Sn(PF6)F in P1; r2SCAN+rVV10; Pugh ratio (K/G): 1.68; speed of longitudinal sound waves: 3.32 km s⁻¹; shear wave velocity: 1.91 km s⁻¹; mean sound velocity v$_{m}$: 2.12 km s⁻¹; characteristic Debye temperature Θ: 274 K; minimum phonon thermal conductivity: 0.75 W/m·K
Y$_{2}$MgPd$_{4}$Ge$_{3}$ in P$\bar{4}$m2; r²SCAN; lightness (L*): 75; CIELAB a*: 2; color parameter b*: 10; colour coordinate C* (CIELAB): 11
C$_{20}$H$_{14}$F$_{2}$N$_{2}$ in P2$_{1}$/c; r2SCAN+rVV10; electron effective mass along c: 0.68 m₀; electron effective mass m$_{e}$* along the b direction: 15 m₀; electron effective mass m* parallel to the reciprocal axis a*: 20 m₀
HfCo$_{2}$Zn in P4/mmm; r²SCAN; density of states at the Fermi level with spin-orbit coupling: 0.10 per eV per atom; binding energy per atom relative to free atoms (SOC included): 4.37 eV atom⁻¹